Computed values

We ran revTPSS on a neutral vacancy on the germanium sublattice (V_Ge) (site 7 of 7) in CGe₇ [No. 156] (32-atom simulation cell) (remark: doubtful) and found that its density of states N(E) averaged over approximately EF ± 0.4 eV is 0.220 states/eV per atom.
When Al substituting for In in LuAu2In [Fm-3m] (1 in 8) is calculated with DFT (PBEsol), the density of states N(E) averaged over approximately EF ± 0.4 eV is 0.362 states/eV per atom.
When phosphorus incorporated on the sulfur sublattice (P_S) (next to 3 V) in S₂Se₂VW [No. 156] (x_P = 25%) is calculated with rev-vdW-DF2, the density of states N(E) averaged over approximately EF ± 0.4 eV is 0.361 states/eV per atom, the spin polarization near EF is -8.84 %, the cell spin magnetic moment is 0.758 Bohr magnetons and the largest atomic spin magnetic moment is 0.711 Bohr magnetons.
We ran DFT (PBE) on magnesium incorporated on the tin sublattice (Mg_Sn) (site 5 of 6) in Ge₃Si₅Sn₆ [No. 1] (sublattice concentration 1/12) and found that its density of states N(E) averaged over approximately EF ± 0.4 eV is 0.168 states/eV per atom.
When Ni substituting for Ir in IrCo2 [P-3m1] (under -0.8% of biaxial strain in the (0001) plane, 25% Ni) is calculated with DFT-LDA, the density of states N(E) averaged over approximately EF ± 0.4 eV is 1.201 states/eV per atom, the spin polarization near EF is -17.33 %, the cell spin magnetic moment is 12.87 Bohr magnetons and the largest atomic spin magnetic moment is 1.606 Bohr magnetons.
When CuS₂Zn [No. 156] (+2% biaxial strain in the (0001) plane) is calculated with RPBE, the density of states N(E) averaged over approximately EF ± 0.4 eV is 0.520 states/eV per atom.
We ran r2SCAN meta-GGA on Hf₄IrSi₈Ti₃ [No. 6] and found that its density of states N(E) averaged over approximately EF ± 0.4 eV is 0.416 states/eV per atom.
When a neutral silicon-on-hafnium antisite defect (Si_Hf) in ordered Hf₀.₅Ti₀.₅Si₂ [No. 38] (30-atom simulation cell) is calculated with rev-vdW-DF2, the density of states N(E) averaged over approximately EF ± 0.4 eV is 0.285 states/eV per atom.
We ran DFT (PBEsol) on MnP-type nickel monosilicide [No. 62] and found that its density of states N(E) averaged over approximately EF ± 0.4 eV is 0.264 states/eV per atom.
When Ti [Cmmm] (under +3% of biaxial strain in the (10-10) plane) is calculated with r2SCAN meta-GGA, the density of states N(E) averaged over approximately EF ± 0.4 eV is 1.036 states/eV per atom.
We ran vdW-DF-cx on BiPt₄Sb₇ [No. 146] and found that its density of states N(E) averaged over approximately EF ± 0.4 eV is 0.213 states/eV per atom.
We ran WC on HfNb₂O₁₂Sr₄Ti [No. 139] and found that its density of states N(E) averaged over approximately EF ± 0.4 eV is 0.202 states/eV per atom.
When Ag₂CdCu₂Zn [No. 44] is calculated with SCAN, the density of states N(E) averaged over approximately EF ± 0.4 eV is 0.329 states/eV per atom.
We ran DFT-LDA on Se₄TaTe₄W₃ [No. 156] and found that its density of states N(E) averaged over approximately EF ± 0.4 eV is 0.235 states/eV per atom.
When cesium incorporated on the strontium sublattice (Cs_Sr) in Au₅Sr [No. 191] (x_Cs = 25%) is calculated with AM05, the density of states N(E) averaged over approximately EF ± 0.4 eV is 0.349 states/eV per atom.
When NiPt₃Si₄ [No. 6] is calculated with r2SCAN meta-GGA, the density of states N(E) averaged over approximately EF ± 0.4 eV is 0.259 states/eV per atom.
When ε-ZrH2 [I4/mmm] is calculated with r2SCAN meta-GGA, the density of states N(E) averaged over approximately EF ± 0.4 eV is 0.222 states/eV per atom.
When In substituting for Au in B2 AuZn [Pm-3m] (25% In) is calculated with r2SCAN meta-GGA, the density of states N(E) averaged over approximately EF ± 0.4 eV is 0.248 states/eV per atom.
We ran r2SCAN meta-GGA on tin incorporated on the titanium sublattice (Sn_Ti) in O₆Sr₂TaTi [No. 123] (sublattice concentration 1/4) and found that its density of states N(E) averaged over approximately EF ± 0.4 eV is 0.213 states/eV per atom.
When cadmium incorporated on the palladium sublattice (Cd_Pd) in L12 PdPt₃ (x_Cd = 25%) is calculated with r2SCAN+rVV10 (remark: doubtful), the density of states N(E) averaged over approximately EF ± 0.4 eV is 1.246 states/eV per atom.
We ran DFT (PBE) on lead incorporated on the antimony sublattice (Pb_Sb) in GeNbSb [No. 129] (sublattice concentration 1/8) and found that its density of states N(E) averaged over approximately EF ± 0.4 eV is 0.269 states/eV per atom.
When Ga₂NbV₅ [No. 115] is calculated with DFT (PBEsol), the density of states N(E) averaged over approximately EF ± 0.4 eV is 1.384 states/eV per atom.
We ran r2SCAN meta-GGA on a neutral vacancy on the aluminum sublattice (V_Al) (site 5 of 5) in ordered W₀.₅Mo₀.₅Al₅ [No. 149] (36-atom simulation cell) (remark: doubtful: the average over energy may be far from the value at the Fermi level itself, and can even change the other way) and found that its density of states N(E) averaged over approximately EF ± 0.4 eV is 0.251 states/eV per atom.
When ordered LiMg₀.₇₅Cd₀.₂₅ [No. 166] is calculated with DFT (PBEsol), the density of states N(E) averaged over approximately EF ± 0.4 eV is 0.376 states/eV per atom.